compound; space group; functional; Re(ε) at 633 nm; imaginary part of the dielectric function at 633 nm
Zr2Ti3Si4 (zirconium titanium silicide); P2_1/c; DFT-r2SCAN; 5.2; 19
AgPdSe4; P2/m; DFT-r2SCAN; -0.11; 16
MnCo5; Cmmm; DFT-r2SCAN; -8.2; 23
intermetallic TiNiRhGa; I-4m2; DFT-r2SCAN; 12; 23
CaLa4S5 (calcium lanthanum sulfide); I4/m; r2SCAN+rVV10; -1.7; 1.7
Ca3Co2Ge7 (calcium cobalt germanide); Cmmm; DFT-r2SCAN; -0.21; 15
Ca3Ag9Al2; Immm; DFT-r2SCAN; -17; 11
intermetallic Nb7Ru; I4/mmm; DFT-r2SCAN; -6.0; 29
intermetallic Y3Al2Sn4; C2/m; DFT-r2SCAN; 7.0; 24
intermetallic BaZnIn2Sn; Imm2; DFT-r2SCAN; -1.6; 23
Sr2Ir3AgSn4; P-4m2; DFT-r2SCAN; -6.1; 11
Ag4In3Sn; Pmm2; DFT-r2SCAN; -26; 24
NaCl-type CeN; -; DFT-r2SCAN; 6.3; 3.4
Hf5Ru6Sb (hafnium ruthenium antimonide); Immm; DFT-r2SCAN; 10; 21
Ba2BiPtO6; Fm-3m; DFT-r2SCAN; 5.9; 2.3
intermetallic SrCu6Ga4; P-6m2; DFT-r2SCAN; -14; 13